Relaxed structures from a DFT study of La on Zr's site next to Nb on Zr's site in ZrO2 (P21/c)

They can include metastable forms and reference structures, such as a clean host or a free molecule. Learned potentials proposed many of the starting structures, and made any amorphous part.

A periodic cell (LaNbO96Zr46), relaxed in r2SCAN:
144
Lattice="-4.2817 -10.4501 -5.2588 4.2817 -10.4501 5.2588 -11.1779 5.2251 5.2588" pbc="T T T"
Zr -3.359 -10.223 -3.701
O -4.969 -9.113 -2.711
O -4.494 -11.801 -2.475
O -4.485 -6.579 -2.523
O -2.649 -14.813 -1.808
O -7.794 -9.591 -1.824
O -2.628 -9.575 -1.801
O -2.718 -4.352 -1.745
Zr -6.053 -10.666 -1.519
Zr -6.072 -5.461 -1.545
Zr -3.824 -13.282 -1.094
Zr -8.976 -8.064 -1.106
Zr -3.835 -8.06 -1.1
O -2.068 -17.457 -0.84
O -7.233 -12.197 -0.835
O -2.104 -12.191 -0.815
O -12.392 -6.969 -0.819
O -7.237 -6.988 -0.837
O -2.106 -6.957 -0.821
O -5.362 -3.935 -0.167
O -5.4 -14.408 -0.112
O -0.261 -14.397 -0.112
O -10.55 -9.185 -0.115
O -5.409 -9.189 -0.106
O -0.244 -9.176 -0.13
O -10.527 -3.953 -0.11
O -0.265 -3.972 -0.106
O -0.103 -19.489 0.028
O -4.916 -11.718 0.133
O -10.066 -6.495 0.119
O -4.932 -6.486 0.101
O -3.079 -13.933 0.83
O -8.226 -8.705 0.819
O -3.104 -8.693 0.819
O -13.273 -3.515 0.829
O -8.21 -3.477 0.827
O -3.145 -3.479 0.82
Zr -1.323 -18.068 1.108
Zr -1.348 -12.86 1.1
Zr -6.492 -12.841 1.103
Zr -11.643 -7.624 1.1
Zr -6.497 -7.628 1.099
Zr -1.362 -7.617 1.1
Zr -11.62 -2.386 1.124
Zr -6.491 -2.378 1.1
Zr -1.346 -2.435 1.14
Zr -4.27 -15.453 1.535
Zr 0.895 -15.456 1.51
Zr -9.407 -10.23 1.535
Zr -4.248 -10.238 1.536
Zr 0.866 -10.216 1.473
Zr -9.401 -5.008 1.526
Zr -4.273 -5.033 1.527
Zr 0.907 -5.011 1.524
Zr -4.243 0.215 1.516
O -2.524 -16.528 1.797
O -7.673 -11.322 1.812
O -2.5 -11.32 1.811
O -12.819 -6.11 1.828
O -7.658 -6.079 1.781
O -2.529 -6.082 1.807
O -7.667 -0.854 1.799
O -2.5 -0.864 1.77
O -5.829 -14.322 2.522
O -0.665 -14.339 2.53
O -10.984 -9.093 2.52
O -5.829 -9.107 2.515
O -0.824 -9.107 2.47
O -10.963 -3.878 2.523
O -5.831 -3.885 2.487
O -0.691 -3.888 2.519
O -5.83 1.346 2.515
O -10.49 -6.567 2.747
O -5.342 -6.582 2.725
O -0.21 -6.564 2.74
O -5.347 -1.342 2.733
O -5.341 -17.022 2.754
O -0.184 -11.899 2.796
O -5.347 -11.793 2.751
O -10.492 -11.742 2.756
O -10.499 -1.34 2.759
O -8.655 -9.586 3.445
O 1.371 -9.584 3.383
O -3.513 -4.363 3.444
O -8.662 0.872 3.445
O -8.647 -14.812 3.46
O -3.507 -14.807 3.457
O -3.522 -9.611 3.47
O -8.656 -4.369 3.458
Zr -6.923 -15.89 3.743
Zr -12.083 -10.669 3.735
Zr -6.908 -10.653 3.73
Zr -1.759 -10.671 3.731
Zr -12.074 -5.457 3.731
Zr -6.921 -5.45 3.721
Zr -1.787 -5.441 3.738
Zr -12.067 -0.232 3.746
Zr -6.922 -0.211 3.724
Zr -4.688 -2.833 4.144
Zr -4.685 -13.274 4.163
Nb 0.45 -13.342 4.159
Zr -9.781 -13.244 4.167
Zr -9.836 -8.062 4.152
Zr -4.685 -8.058 4.151
Zr 0.412 -8.026 4.155
Zr -9.828 -2.835 4.156
Zr -9.848 2.395 4.151
O 2.045 -12.403 4.442
O -2.948 -12.194 4.441
O -8.078 -7.017 4.374
O -2.947 -6.984 4.427
O -8.101 -1.739 4.42
O -8.082 -12.166 4.462
O -6.259 -9.18 5.145
O -6.259 -3.953 5.114
O -1.122 -9.192 5.159
O -5.774 -6.479 5.327
O -0.598 -11.752 5.357
O -10.93 -11.672 5.371
O -5.763 -11.709 5.383
O -10.975 -6.503 5.365
O -0.648 -6.485 5.386
O -10.941 -1.272 5.368
O -5.774 -1.262 5.365
O -10.916 3.87 5.486
O -9.093 -8.733 6.071
O -3.951 -8.689 6.087
O 1.238 -8.728 6.056
O -9.09 -3.471 6.082
O -3.925 -3.482 6.057
O -9.08 1.715 6.071
Zr -7.352 -7.61 6.336
Zr -7.34 -2.369 6.346
Zr -2.217 -7.618 6.373
Zr -5.13 -10.216 6.789
Zr -5.105 -5.008 6.765
O -8.61 -6.119 6.89
O -8.557 -11.314 7.101
O -3.354 -6.066 7.055
O -8.543 -0.869 7.066
O -6.573 -3.765 7.715
O -6.741 -9.13 7.784
O -6.116 -6.648 7.904
La -7.838 -5.36 9.026

A periodic cell (LaNbO96Zr46, charge -1, net moment 1 μB), relaxed in r2SCAN:
144
Lattice="-4.2817 -10.4501 -5.2588 4.2817 -10.4501 5.2588 -11.1779 5.2251 5.2588" pbc="T T T"
Zr -3.347 -10.229 -3.702
O -4.964 -9.116 -2.713
O -4.485 -11.8 -2.474
O -4.488 -6.588 -2.524
O -2.64 -14.818 -1.799
O -7.789 -9.579 -1.826
O -2.622 -9.59 -1.793
O -2.677 -4.428 -1.783
Zr -6.051 -10.671 -1.526
Zr -6.057 -5.45 -1.54
Zr -3.816 -13.283 -1.092
Zr -8.971 -8.059 -1.106
Zr -3.829 -8.065 -1.1
O -2.056 -17.492 -0.87
O -7.236 -12.199 -0.836
O -2.087 -12.191 -0.815
O -12.38 -6.976 -0.827
O -7.234 -6.981 -0.836
O -2.08 -6.999 -0.836
O -5.399 -14.406 -0.112
O -0.252 -14.388 -0.119
O -10.543 -9.187 -0.117
O -5.415 -9.191 -0.108
O -0.222 -9.2 -0.099
O -10.525 -3.958 -0.111
O -5.426 -3.977 -0.11
O -0.234 -3.987 -0.098
O -0.097 -19.492 0.031
O -4.92 -11.72 0.128
O -10.059 -6.494 0.115
O -4.915 -6.502 0.1
O -3.075 -13.925 0.832
O -8.227 -8.698 0.821
O -3.106 -8.697 0.819
O -13.265 -3.517 0.828
O -8.228 -3.46 0.837
O -3.123 -3.497 0.889
Zr -1.318 -18.072 1.106
Zr -6.492 -12.84 1.104
Zr -1.326 -12.831 1.103
Zr -11.638 -7.624 1.098
Zr -6.491 -7.623 1.095
Zr -1.358 -7.614 1.099
Zr -11.607 -2.391 1.121
Zr -6.491 -2.385 1.099
Zr -1.349 -2.43 1.12
Zr 0.908 -15.451 1.528
Zr -4.256 -15.446 1.532
Zr -9.406 -10.231 1.533
Zr -4.258 -10.234 1.535
Nb 0.847 -10.208 1.505
Zr -9.397 -5.008 1.529
Zr -4.279 -5.023 1.529
Zr 0.907 -5.01 1.522
Zr -4.248 0.22 1.515
O -2.53 -16.542 1.787
O -7.669 -11.313 1.803
O -2.545 -11.329 1.811
O -12.799 -6.106 1.828
O -7.654 -6.071 1.779
O -2.528 -6.09 1.81
O -2.503 -0.857 1.782
O -7.668 -0.85 1.803
O -5.828 -14.321 2.519
O -0.688 -14.344 2.506
O -10.982 -9.096 2.518
O -5.841 -9.102 2.516
O -0.858 -9.081 2.486
O -10.965 -3.881 2.535
O -5.836 -3.876 2.513
O -0.678 -3.895 2.527
O -5.83 1.346 2.516
O -5.341 -17.024 2.748
O -0.211 -11.812 2.718
O -10.479 -6.57 2.742
O -5.347 -6.582 2.728
O -0.202 -6.558 2.741
O -5.346 -1.341 2.737
O -5.355 -11.794 2.751
O -10.487 -11.741 2.758
O -10.486 -1.346 2.754
O 1.29 -9.655 3.359
O -8.655 -9.59 3.444
O -8.647 -14.817 3.464
O -3.512 -14.816 3.458
O -3.538 -9.607 3.472
O -8.655 -4.372 3.46
O -3.53 -4.385 3.477
O -8.661 0.872 3.454
Zr -6.92 -15.891 3.739
Zr -12.075 -10.667 3.739
Zr -1.76 -10.658 3.71
Zr -6.908 -10.65 3.733
Zr -12.059 -5.458 3.74
Zr -6.919 -5.446 3.726
Zr -1.789 -5.435 3.733
Zr -12.083 -0.226 3.733
Zr -6.927 -0.213 3.723
Zr 0.398 -8.018 4.148
Zr -4.68 -13.272 4.16
Zr 0.443 -13.31 4.17
Zr -9.779 -13.244 4.171
Zr -9.833 -8.06 4.154
Zr -4.69 -8.055 4.155
Zr -9.834 -2.837 4.165
Zr -4.692 -2.833 4.15
Zr -9.857 2.403 4.157
O -8.072 -12.178 4.447
O -2.944 -12.202 4.434
O -8.067 -7.021 4.373
O -2.944 -6.988 4.429
O -8.102 -1.752 4.425
O 2.185 -12.413 4.474
O -6.262 -9.177 5.149
O -6.262 -3.953 5.126
O -1.129 -9.172 5.161
O -5.77 -6.474 5.332
O -10.936 -11.674 5.372
O -5.759 -11.704 5.378
O -0.627 -11.714 5.364
O -10.926 -6.488 5.356
O -0.639 -6.484 5.377
O -10.935 -1.282 5.376
O -5.78 -1.266 5.369
O -10.866 3.888 5.487
O 1.25 -8.748 6.025
O -9.086 -8.738 6.064
O -3.953 -8.684 6.095
O -9.109 -3.489 6.1
O -3.931 -3.471 6.07
O -9.069 1.719 6.078
Zr -7.369 -7.592 6.342
Zr -2.217 -7.617 6.37
Zr -7.351 -2.375 6.351
Zr -5.134 -10.214 6.795
Zr -5.109 -5.006 6.77
O -8.651 -6.113 6.871
O -8.536 -11.33 7.067
O -3.354 -6.059 7.051
O -8.536 -0.865 7.064
O -6.572 -3.758 7.722
O -6.731 -9.123 7.785
O -6.13 -6.634 7.908
La -7.857 -5.35 9.027

A periodic cell (LaNbO96Zr46, charge -2, net moment 2 μB), relaxed in r2SCAN:
144
Lattice="-4.2817 -10.4501 -5.2588 4.2817 -10.4501 5.2588 -11.1779 5.2251 5.2588" pbc="T T T"
Zr -3.384 -10.231 -3.731
O -4.945 -9.102 -2.779
O -4.467 -11.783 -2.543
O -4.471 -6.558 -2.524
O -2.621 -14.811 -1.797
O -7.809 -9.567 -1.828
O -2.648 -9.597 -1.78
O -2.626 -4.357 -1.813
Zr -6.083 -10.674 -1.551
Zr -6.061 -5.443 -1.521
Zr -3.836 -13.284 -1.105
Zr -8.976 -8.055 -1.093
Zr -3.804 -8.024 -1.116
O -2.032 -6.949 -0.889
O -2.078 -17.421 -0.826
O -7.348 -12.153 -0.824
O -2.112 -12.171 -0.791
O -12.383 -6.98 -0.822
O -7.261 -6.953 -0.813
O -5.462 -9.116 -0.222
O -0.229 -19.635 -0.128
O -5.41 -14.444 -0.116
O -0.22 -14.43 -0.124
O -10.558 -9.183 -0.105
O -0.245 -9.186 -0.108
O -10.56 -3.965 -0.102
O -5.397 -3.949 -0.117
O -0.236 -3.95 -0.099
O -5.049 -11.859 -0.023
O -10.068 -6.492 0.116
O -4.919 -6.466 0.1
O -3.091 -13.904 0.84
O -8.235 -8.703 0.832
O -3.047 -8.493 0.778
O -13.38 -3.472 0.842
O -3.059 -3.466 0.827
O -8.236 -3.486 0.851
Zr -1.333 -18.07 1.095
Zr -6.549 -12.882 1.091
Zr -1.275 -12.877 1.112
Zr -11.642 -7.617 1.105
Zr -6.473 -7.63 1.106
Zr -1.312 -7.585 1.094
Zr -11.638 -2.394 1.11
Zr -6.508 -2.361 1.067
Zr -1.33 -2.383 1.098
Zr -4.256 -15.46 1.519
Zr 0.916 -15.46 1.529
La -4.183 -10.323 1.517
Zr -9.413 -10.236 1.525
Zr 0.884 -10.244 1.547
Zr -9.407 -5.014 1.536
Zr -4.254 -4.99 1.523
Zr 0.902 -5 1.541
Zr -4.278 0.234 1.52
O -2.517 -16.551 1.808
O -7.69 -11.312 1.798
O -12.819 -6.089 1.818
O -7.672 -6.101 1.806
O -2.483 -6.028 1.791
O -7.692 -0.853 1.814
O -2.528 -0.866 1.802
O -2.203 -11.321 1.881
O -5.847 -14.389 2.495
O -0.681 -14.353 2.521
O -10.991 -9.102 2.512
O -0.652 -9.063 2.533
O -10.987 -3.885 2.525
O -5.848 -3.872 2.501
O -0.665 -3.859 2.523
O -5.862 1.339 2.541
O -5.939 -9.041 2.612
O -5.352 -17.041 2.743
O -10.505 -11.804 2.743
O 0.037 -11.832 2.731
O -10.501 -6.576 2.738
O -5.318 -6.551 2.731
O -10.5 -1.349 2.749
O -5.375 -1.334 2.73
O -5.487 -11.92 2.801
O -0.183 -6.543 2.759
O 1.683 -9.566 3.439
O -3.515 -4.335 3.447
O -8.663 -14.812 3.464
O -3.525 -14.838 3.457
O -8.699 -9.622 3.472
O -8.669 -4.383 3.463
O -8.687 0.843 3.492
Zr -6.921 -15.891 3.726
Zr -12.076 -10.682 3.73
Nb -1.658 -10.677 3.75
O -3.414 -9.535 3.651
Zr -12.082 -5.45 3.744
Zr -6.913 -5.458 3.72
Zr -1.782 -5.448 3.735
Zr -12.059 -0.198 3.729
Zr -6.938 -0.217 3.736
Zr -6.939 -10.67 3.751
Zr -9.834 -8.059 4.149
Zr -4.729 -2.829 4.132
Zr -9.84 -13.285 4.159
Zr -4.676 -13.294 4.178
Zr 0.468 -13.272 4.156
Zr -4.674 -8.089 4.176
Zr 0.45 -8.075 4.166
Zr -9.841 -2.842 4.161
Zr -9.841 2.401 4.165
O -8.12 -12.206 4.449
O -2.962 -12.238 4.431
O 2.242 -12.203 4.436
O -8.092 -6.996 4.417
O -8.105 -1.768 4.423
O -2.965 -6.923 4.469
O -6.291 -3.964 5.136
O -6.281 -9.2 5.189
O -1.104 -9.131 5.218
O -10.916 -6.501 5.34
O -10.929 -11.725 5.375
O -5.795 -11.719 5.399
O -0.585 -11.727 5.381
O -5.793 -6.486 5.372
O -0.614 -6.498 5.38
O -5.809 -1.265 5.373
O -10.906 -1.249 5.372
O -10.913 3.965 5.37
O -9.104 -8.682 6.089
O 1.246 -8.731 6.068
O -9.104 -3.469 6.081
O -3.982 -3.491 6.07
O -9.099 1.761 6.099
O -3.99 -8.643 6.166
Zr -7.358 -7.615 6.36
Zr -2.21 -7.623 6.37
Zr -7.372 -2.406 6.357
Zr -5.133 -10.224 6.794
Zr -5.137 -5.024 6.786
O -8.519 -11.287 7.039
O -8.496 -6.054 7.033
O -3.395 -6.073 7.078
O -8.536 -0.858 7.056
O -6.706 -9.089 7.791
O -6.69 -3.878 7.767
O -6.205 -6.572 8.005
Zr -7.794 -5.441 8.98
